We ran transition-state theory on r2SCAN+rVV10 on HfCl4 adsorbed on a full inhibitor layer of butylphosphonic acid (bound by BuPO3H2 + OH* → PC4H10O3* + H2O; 3.4 per nm²) on amorphous MoO3, OH coverage 4.1 nm⁻² (native MoOx model) (lateral cell area: 1.46 nm²) (remark: not checked against measurements; a structure isn't fully relaxed; one patch of a glass that a learned potential made; with estimated vibrations) and found that its k_B T² d ln k_des/dT for molecular desorption at 250 °C is 1.32 eV, its log10 A (s⁻¹), molecular desorption, 250 °C is 17.8, its 150 °C rate constant for desorption as the intact molecule, as log10(k/s⁻¹) is 2.1, its 250 °C rate constant for desorption as the intact molecule, as log10(k/s⁻¹) is 5.1 and its 350 °C rate constant for desorption as the intact molecule, as log10(k/s⁻¹) is 7.1.
When WF6 adsorbed on a full inhibitor layer of butanethiol (bound by BuSH → C4H9S* + ½ H2; 5.6 per nm²), less one molecule per cell, on pristine TiN(100) (lateral cell area: 1.78 nm²) is calculated with transition-state theory on r2SCAN+rVV10 (remark: not checked against measurements; it binds more strongly between the inhibitors; the reference layer relaxed to a lower form; with estimated vibrations), the k_B T² d ln k_des/dT for molecular desorption at 400 °C is 0.47 eV, the log10 A (s⁻¹), molecular desorption, 400 °C is 15.5, the 250 °C rate constant for desorption as the intact molecule, as log10(k/s⁻¹) is 10.9, the 400 °C rate constant for desorption as the intact molecule, as log10(k/s⁻¹) is 12.0 and the 550 °C rate constant for desorption as the intact molecule, as log10(k/s⁻¹) is 12.6.
We ran transition-state theory on r2SCAN+rVV10 on HfCl4 adsorbed on a full inhibitor layer of butylphosphonic acid (bound by BuPO3H2 + H* → PC4H10O3* + H2; 5.1 per nm²) on Si(100)-(2×1), with one H on each dimer atom (1.18 nm² cell) (remark: not checked against measurements; with estimated vibrations) and found that its k_B T² d ln k_des/dT for molecular desorption at 250 °C is 0.43 eV, its log10 A (s⁻¹), molecular desorption, 250 °C is 16.5, its 150 °C rate constant for desorption as the intact molecule, as log10(k/s⁻¹) is 11.4, its 250 °C rate constant for desorption as the intact molecule, as log10(k/s⁻¹) is 12.4 and its 350 °C rate constant for desorption as the intact molecule, as log10(k/s⁻¹) is 13.0.
When (tert-butyl)phosphine adsorbed on bare Si0.5Ge0.5(100), with buckled dimers (p(2×2)) (1.22 nm² cell) is calculated with transition-state theory on optB88-vdW//r2SCAN+rVV10 (remark: not checked against measurements; one random arrangement of the alloy), the k_B T² d ln k_des/dT for molecular desorption at 250 °C is 1.49 eV, the 150 °C rate constant for desorption as the intact molecule, as log10(k/s⁻¹) is -0.5, the 250 °C rate constant for desorption as the intact molecule, as log10(k/s⁻¹) is 3.0, the 350 °C rate constant for desorption as the intact molecule, as log10(k/s⁻¹) is 5.2 and the 450 °C rate constant for desorption as the intact molecule, as log10(k/s⁻¹) is 6.9.
We ran transition-state theory on optB88-vdW//r2SCAN+rVV10 on tetrakis(dimethylamido)hafnium adsorbed on a full inhibitor layer of aniline (bound by aniline + OH* → C6H6N* + H2O; 4.3 per nm²), less one molecule per cell, on OH-terminated amorphous InGaZnO4 (6.9 OH nm⁻²) (lateral cell area: 1.16 nm²) (remark: not checked against measurements; one patch of a glass that a learned potential made; the slab has a lower form; with estimated vibrations) and found that its k_B T² d ln k_des/dT for molecular desorption at 250 °C is 1.06 eV, its 150 °C rate constant for desorption as the intact molecule, as log10(k/s⁻¹) is 6.5, its 250 °C rate constant for desorption as the intact molecule, as log10(k/s⁻¹) is 8.9 and its 350 °C rate constant for desorption as the intact molecule, as log10(k/s⁻¹) is 10.5.
When WCl5 adsorbed on a full inhibitor layer of (dimethylamino)trimethylsilane (bound by SiMe3(NMe2) + H* → SiC3H9* + C2H7N; 2.7 per nm²), less one molecule per cell, on OH-terminated amorphous Al2O3 (7.2 OH nm⁻²) (lateral cell area: 1.11 nm²) is calculated with transition-state theory on optB88-vdW//r2SCAN+rVV10 (remark: not checked against measurements; one patch of a glass that a learned potential made; the slab has a lower form; with estimated vibrations), the k_B T² d ln k_des/dT for molecular desorption at 400 °C is 1.52 eV, the 250 °C rate constant for desorption as the intact molecule, as log10(k/s⁻¹) is 3.5, the 400 °C rate constant for desorption as the intact molecule, as log10(k/s⁻¹) is 6.7 and the 550 °C rate constant for desorption as the intact molecule, as log10(k/s⁻¹) is 8.8.
When bis(ethylcyclopentadienyl)ruthenium adsorbed on a full inhibitor layer of (dimethylamino)trimethylsilane (bound by SiMe3(NMe2) → SiC5H14N* + ½ H2; 2.0 per nm²), less one molecule per cell, on clean molybdenum (110) surface (lateral cell area: 1.54 nm²) is calculated with transition-state theory on optB88-vdW//r2SCAN+rVV10 (remark: not checked against measurements; with estimated vibrations), the k_B T² d ln k_des/dT for molecular desorption at 250 °C is 2.92 eV, the 150 °C rate constant for desorption as the intact molecule, as log10(k/s⁻¹) is -16.4, the 250 °C rate constant for desorption as the intact molecule, as log10(k/s⁻¹) is -9.7 and the 350 °C rate constant for desorption as the intact molecule, as log10(k/s⁻¹) is -5.2.
We ran transition-state theory on r2SCAN+rVV10 on 1-octanethiol adsorbed on bare W(110) (1.48 nm² cell) and found that its k_B T² d ln k_des/dT for molecular desorption at 250 °C is 2.60 eV, its log10 A (s⁻¹), molecular desorption, 250 °C is 20.2, its 150 °C rate constant for desorption as the intact molecule, as log10(k/s⁻¹) is -10.8, its 250 °C rate constant for desorption as the intact molecule, as log10(k/s⁻¹) is -4.8, its 350 °C rate constant for desorption as the intact molecule, as log10(k/s⁻¹) is -0.8 and its 450 °C rate constant for desorption as the intact molecule, as log10(k/s⁻¹) is 2.0.